Simulation summary

PBEsol with spin–orbit coupling + Landauer transport predicts that Ti at the Σ11 (113)[11̄0] symmetric tilt grain boundary in fcc Ir (sitting substitutionally on Ir positions, solute excess counted as 1.17 solute atoms per nm²) (remark: the same calculation in r2SCAN missed its lab check on pure metals' clean boundaries; the solute hardly binds there; the solute's site lies off the boundary plane; may not be converged) has an additional specific resistance due to the solute of 0.086 fΩ m², an area-normalized resistance of 0.415 fΩ m², an electron reflection coefficient R (mean) of 44.6 % and a Landauer–Büttiker conductance per unit area of 1.075 ×10¹⁵ S/m². PBEsol + Landauer transport gives the Mg-containing symmetric tilt CSL boundary Σ13 (320)[001] in fcc-Cu (sitting substitutionally on Cu positions, solute excess counted as 1.45 solute atoms per nm²) (remark: the same calculation in r2SCAN missed its lab check on pure metals' clean boundaries; may not be converged) an additional specific resistance due to the solute of 0.015 fΩ m², an area-normalized resistance of 0.131 fΩ m², an electron reflection coefficient R (mean) of 13.3 % and a Landauer–Büttiker conductance per unit area of 1.012 ×10¹⁵ S/m². LAK + Landauer transport predicts that the H-doped (213̄1) twin boundary in hcp Ru (interstitially segregated, 1.07 solute atoms per square nanometre) (remark: the same calculation in r2SCAN missed its lab check on pure metals' clean boundaries; may not be converged) has an additional specific resistance due to the solute of 0.001 fΩ m², an area-normalized resistance of 0.780 fΩ m², an electron reflection coefficient R (mean) of 54.2 % and a Landauer–Büttiker conductance per unit area of 0.6956 ×10¹⁵ S/m². PBEsol + Landauer transport predicts that interstitial O at the (211) twin boundary in θ-CuAl2 (2.71 solute atoms per nm²) (remark: the same calculation in r2SCAN missed its lab check on pure metals' clean boundaries; may include another fault beside the boundary; may not be converged) has an additional specific resistance due to the solute of 0.086 fΩ m², an area-normalized resistance of 0.953 fΩ m², an electron reflection coefficient R (mean) of 48.5 % and a Landauer–Büttiker conductance per unit area of 0.5084 ×10¹⁵ S/m².